K2NaInAs2 (#72)
functional: r2SCAN+rVV10
shear modulus: 15 GPa
Young's modulus: 37 GPa

ordered Ta1.5Nb0.5S3 (#182)
functional: r²SCAN
shear modulus: 77 GPa
Young's modulus: 187 GPa

YCuSb2 (#129)
functional: r2SCAN+rVV10
shear modulus: 31 GPa
Young's modulus: 82 GPa

HfCoPt2 (#123)
functional: r²SCAN
shear modulus: 115 GPa
Young's modulus: 292 GPa

HfAu (#129)
functional: PBEsol
shear modulus: 69 GPa
Young's modulus: 180 GPa

Sc3InS6 (#146)
functional: r2SCAN+rVV10
shear modulus: 35 GPa
Young's modulus: 92 GPa

PbSn2As2 (#166)
functional: r2SCAN+rVV10
shear modulus: 30 GPa
Young's modulus: 75 GPa

BaRh3Ge2 (Imma)
functional: r²SCAN
shear modulus: 68 GPa
Young's modulus: 174 GPa

Hf3Al3C5 (#194)
functional: r2SCAN+rVV10
shear modulus: 176 GPa
Young's modulus: 416 GPa

Zr3GaO (#63)
functional: r²SCAN
shear modulus: 78 GPa
Young's modulus: 199 GPa

PbCu2O2 (#15)
functional: r²SCAN
shear modulus: 20 GPa
Young's modulus: 53 GPa

La2Rh6P (#225)
functional: r²SCAN
shear modulus: 38 GPa
Young's modulus: 105 GPa

AcCuIn4 (#63)
functional: r²SCAN
shear modulus: 27 GPa
Young's modulus: 71 GPa

Nb2Cu (#69)
functional: r²SCAN
shear modulus: 42 GPa
Young's modulus: 116 GPa

Sc15IrW16N48 (#1)
functional: r²SCAN
shear modulus: 76 GPa
Young's modulus: 203 GPa

YSc5Pd6 (P4/mmm)
functional: r²SCAN
shear modulus: 39 GPa
Young's modulus: 105 GPa

CuGeSiP3 (#8)
functional: r²SCAN
shear modulus: 60 GPa
Young's modulus: 150 GPa

Na5Mn2(CO3)2(PO4)2 (P-1)
functional: r2SCAN+U
shear modulus: 22 GPa
Young's modulus: 59 GPa

Dy5Cd (C2/m)
functional: r²SCAN
shear modulus: 26 GPa
Young's modulus: 64 GPa

LiAl5O8 (#212)
functional: r²SCAN
shear modulus: 133 GPa
Young's modulus: 331 GPa

Fe3Ir8 (C2/m)
functional: r²SCAN
shear modulus: 163 GPa
Young's modulus: 415 GPa

Cu4O3 (I41/amd)
functional: r²SCAN
shear modulus: 23 GPa
Young's modulus: 66 GPa

Al2BiAs (#122)
functional: r2SCAN+rVV10
shear modulus: 34 GPa
Young's modulus: 86 GPa

NaSrBO3 (P21/c)
functional: r²SCAN
shear modulus: 40 GPa
Young's modulus: 104 GPa